Calculated properties

At the BLYP level, Mo3Cd (Pm-3n) (remark: doubtful: the average over energy may be far from the value at the Fermi level itself, and can even change the other way) shows an electronic DOS in a window of about ±0.4 eV centered on the Fermi energy of 0.699 states/eV per atom.
According to HISS+SOC, CuSF (C2/m) has an electronic DOS in a window of about ±0.4 eV centered on the Fermi energy of 0.268 states/eV per atom.
At the DFT-r2SCAN level, NbNiGe (Pnma) shows an electronic DOS in a window of about ±0.4 eV centered on the Fermi energy of 0.587 states/eV per atom.
According to WC, MoPt2 (Immm) has an electronic DOS in a window of about ±0.4 eV centered on the Fermi energy of 0.601 states/eV per atom.